We ran PBEsol on a thin (10-10)-oriented layer of Hf-Mn-Fe compound Hf2Mn3Fe (about 12 Å thick (on the ordered crystal's own axes), with Cr for the outermost Mn) (remark: doubtful) and found that its magnetic moment per atom is 0.2 Bohr magnetons per atom.
We ran HISS on a sheet of CoS2O6F2 in P-3 (1 layer) and found that its magnetic moment per atom is 0.3 Bohr magnetons per atom.